Simulation summary

Compound, Space group, System, Functional, Remark, Result, lab value
Cs2FeCdC6N6, "Fm-3m, #225", "neutral cesium vacancy, simulation box of 32 atoms", RPBE, -, net spin magnetisation per cell 1 Bohr magnetons; largest on-site spin moment 0.473 Bohr magnetons, -
BaSrHf2O6, "Fm-3m, #225", -, MACE-MPA-0 (machine-learned potential), -, volume per atom 15 Å^3/atom, -
Ru (ruthenium metal), -, "neutral interstitial carbon, simulation box of 36 atoms", AM05, -, density of electronic states g(E) within roughly 0.4 eV on either side of the Fermi level 0.769 states/eV per atom, -
fluorite-type LuH2, Fm-3m, "(110) surface, 10.6 Å film", DFT-PBE, -, slab thickness between the outermost nuclei 9.101 angstrom; minimum atomic pair distance r_min 2.057 angstrom, -
ordered W0.5Mo0.5Se2, "Pmma, #51", "sheet, 2-layer stack", HSE06@PBE, -, EA 3.5 eV, -
alpha-lithium metaaluminate, -, -, DFT (r2SCAN), doubtful: it includes the strain energy of another functional's geometry, formation enthalpy -3.0 eV/atom, "LiAlO2 (phase not stated): formation enthalpy = -1188.7 kJ/mol, or -3.0799 eV/atom (298 K)"
6H-zinc(II) sulfide, -, "(10-10) surface plane, d_slab = 4.4 Å", DFT (r2SCAN), -, E_surf 0.9 J/m², -
ordered Hf0.5Zr0.5N, "C2/m, #12", "(010) surface plane, d_slab = 6.4 Å", DFT-PBEsol, -, work function 3.3 eV, -
Al (aluminium), -, "(110) surface plane, d_slab = 5.6 Å", DFT (r2SCAN), -, density of electronic states g(E) within roughly 0.2 eV on either side of the Fermi level 0.421 states/eV per atom, -
CdZn4S4Te, "R3m, #160", "(11-20) surface plane, d_slab = 4.0 Å", PBE+D3(BJ), -, ionization energy 6.0 eV, -
V2CSi, "R-3m, #166", "(11-20) surface plane, d_slab = 7.2 Å", DFT (r2SCAN), -, average nearest-neighbor distance ⟨dNN⟩ 2.106 angstrom; slab thickness between the outermost nuclei 5.963 angstrom; minimum atomic pair distance r_min 1.936 angstrom, -
chalcopyrite copper indium disulfide, "I-42d, #122", "(110) surface plane, d_slab = 3.9 Å", DFT-PBEsol, -, ionization energy 5.4 eV, CuInS2 (I-42d): ionisation energy = 5.05 eV
NaCl-type aluminium arsenide, -, "(001) surface plane, d_slab = 10.5 Å", DFT-PBEsol, -, density of electronic states g(E) within roughly 0.2 eV on either side of the Fermi level 0.366 states/eV per atom, -
MgSiN2 (magnesium silicon nitride), "P3m1, #156", -, DFT-PBE, -, volume per atom 11 Å^3/atom, -
TiGeSi, "Fdd2, #43", "(100) surface plane, d_slab = 3.7 Å", DFT-PBE, -, work function 4.0 eV, -
ScCdInO4, "R3m, #160", "(11-20) surface plane, d_slab = 6.8 Å", PBE0, -, calculated bandgap 3.9 eV, -